Calculated properties

When a freestanding (-111)-oriented monoclinic Hf0.5Zr0.5O2 (P21/c) thin film with a thickness of 6 cation layers (Hf and Zr in alternate planes, bare, doped with 1 Sr for Hf and 1 O vacancy per 44 Å² cell, dopants in the outermost cation layer) is calculated with LDA on r2SCAN+rVV10 geometries (remark: the same calculation in r2SCAN+rVV10 missed its lab check), the segregation energy from the film's middle (negative if favorable) is -2.542 eV per Sr.

We ran PBEsol on r2SCAN+rVV10 geometries on a freestanding (-111)-oriented monoclinic ZrO2 (P21/c) thin film with a thickness of 6 cation layers (bare, doped with 1 Sr for Zr and 1 O vacancy per 44 Å² cell, dopants in the second cation layer) (remark: the same calculation in r2SCAN+rVV10 missed its lab check) and found that its segregation energy from the film's middle (negative if favorable) is -0.410 eV per Sr.